First-principles data

With r²SCAN, we obtain for Zr8Re(10-10) in R-3 a specific surface energy of 1.73 J m-2.
Calculations on Ge13Se3 in Pmma (temperature: 300) with Boltzmann equation in r²SCAN yield a r2SCAN average phonon linewidth-to-frequency ratio at 300 K of 0.8 % and a wave-like tunneling fraction of the lattice thermal conductivity at 300 K from the Boltzmann transport equation with r2SCAN of 3.74 %.
Calculations on CdAlAsSe in R3m with HSE06 yield a calculated band-gap energy of 1.94 eV.
Calculations on the (111) surface of ZrNiBi in F-43m (no spin) with r²SCAN yield a specific surface energy of 0.92 J m-2.
Calculations on CsRbZrTe3 in Pbcm with r²SCAN yield a density of 4.32 g/cm^3, a ΔE vs. competing phases of 7 meV atom⁻¹ and a cohesion energy of 3.58 eV/atom.
With r²SCAN+U, we obtain for HfVO3 in Cmcm a maximum local magnetic moment of 2.17 μ_B, a spontaneous magnetization of 0.00 T and a magnetic energy difference ΔE = E_other − EFM (lowest-energy other order) of -269 meV per magnetic atom.
Calculations on Bi25FeO39 in P1 with HSE06, on the structure from r²SCAN+U, of the electrons alone, at long wavelengths yield a n_max − n_min of 0.013 and a refractive index of 2.348.
Calculations on Co3FeO4 in Pm-3m with r²SCAN yield a G of 66 GPa and a modulus of elasticity of 177 GPa.
With r²SCAN+U, we obtain for MnV5O12 in P1 a density of 4.73 g/cm^3.
With r²SCAN, we obtain for ZnSbAsO6 in P42nm a bulk elastic modulus of 207 GPa.
Calculations on Mg2AlTi9N12 in P2/m with r²SCAN yield a density of 4.96 g/cm^3, a ΔE vs. competing phases of 38 meV atom⁻¹, a cohesion energy of 6.21 eV/atom and a Fermi-level density of states of 0.31 per eV per atom.
With r²SCAN, we obtain for Mg2NiGa(110) in F-43m (treated as non-magnetic) a specific surface energy of 0.72 J m-2.
With r²SCAN, we obtain for MgZrRhGa in F-43m a calculated band-gap energy of 0.78 eV.
Calculations on NaPtSeS in C2/m with r²SCAN+rVV10 (remark: without spin-orbit coupling) yield a calculated band-gap energy of 0.00 eV.
With r²SCAN+rVV10, we obtain for Tl5SrTiVS8(20-1) in P21 a specific surface energy of 0.36 J m-2.
With phonons alone in r²SCAN, at 300 K, we obtain for Ti2NbGeC in Cmcm (spin-orbit: if heavy) a resistivity due to phonon scattering at 300 K, calculated with the r2SCAN functional and any correction for spin-orbit interaction of 32.17 micro-ohm cm and an electron λ_mfp (300 K, r2SCAN, any SOC correction applied) of 6.4 nm.
With phonons at Γ and the response to a field (r²SCAN+rVV10), we obtain for CdZnAs4 in F222 (temperature: 600, bands: hse06, carriers: electrons, doping: 19) a DC dielectric constant specified in the AMSET settings of 18.6 and an effective polar optical phonon energy of 15 meV.
With r²SCAN, we obtain for LiSbP2O7 in C2 an atomic volume of 11.8 Å3/atom.
Calculations on ScPtCd(021) in Cmcm with r²SCAN yield a specific surface energy of 1.22 J m-2.
Calculations on WCoB in Pnma with r²SCAN yield a bulk elastic modulus of 357 GPa.
Calculations on Zr8C3N4 in C2/m with r²SCAN yield a bulk elastic modulus of 227 GPa.
Calculations on Os4AlSi3 in P4/mmm with G0W0@r²SCAN yield an inelastic lifetime τ of 2 eV electrons in the G0W0 approximation of 14.1 fs, an electron IMFP at 2 eV (G0W0) of 5.3 nm, an electron IMFP at 5 eV (G0W0) of 3.0 nm, a τh at 2 eV (G₀W₀) of 7.7 fs and a G0W0 hole inelastic mean free path at 2 eV of 3.4 nm.
Calculations on TiFeRhAl in F-43m with r²SCAN yield an atomic volume of 13.0 Å3/atom.
Calculations on WPtBe4 in F-43m with r²SCAN yield a net magnetic moment μ of 0.00 μB per atom.